{"formula": "CaCrCl4", "sg": "P-1", "xc": "r2SCAN+rVV10", "volume [Å³ per atom]": 25.1}
{"formula": "Cu2OCl2", "sg": "Fddd", "xc": "PBEsol", "width of the frontier d band [eV]": 1.44, "strongest hopping in the frontier d bands [eV]": 0.162, "dimensions in which the strong hoppings join the ions": 3, "spread of the frontier d orbitals' levels [eV]": 0.00}
{"formula": "Cr4Pr3Si6C2", "sg": "Cmmm, No. 65", "xc": "PBE", "shear modulus [GPa]": 95.9, "Young's modulus [GPa]": 233}
{"formula": "Cu3KS2", "sg": "P-3m1, No. 164", "xc": "PBE, under hydrostatic pressure", "bulk modulus under hydrostatic pressure [GPa]": 15}
{"formula": "Cu4CoTh", "sg": "Cmmm, No. 65", "xc": "r2SCAN", "formation energy [eV per atom]": -0.09}
{"formula": "NaUOsO6", "sg": "Pc", "xc": "r2SCAN+U", "magnetic moment [μB per atom]": 0.00}
{"formula": "HfZr2Rh", "sg": "I-42m", "xc": "r2SCAN", "largest atomic moment [μB]": 0.12, "magnetisation [T]": 0.04, "size of the spin polarisation at Fermi level [%]": 7, "lead of parallel spins over the best other order [meV per magnetic atom]": 4}
{"formula": "Pb2Cl3F", "sg": "Fdd2", "xc": "HSE06", "magnetic moment [μB per atom]": 0.00}
{"formula": "KLaTc2O6", "sg": "P4/mmm", "xc": "r2SCAN", "formation energy [eV per atom]": -2.32}
{"formula": "NiCo3Fe2Mn2", "sg": "P4/mmm, No. 123", "xc": "PBE", "largest atomic moment [μB]": 3.29, "magnetisation [T]": 2.25, "size of the spin polarisation at Fermi level [%]": 17, "lead of parallel spins over the best other order [meV per magnetic atom]": 89}
{"formula": "CoAsO4", "sg": "P2/c", "xc": "r2SCAN+U", "density [g/cm³]": 6.23, "energy above competing phases [meV/atom]": 61}
{"formula": "Pt3Rb2S4", "sg": "Fmmm, No. 69", "xc": "HSEsol", "calculated band gap [eV]": 2.40}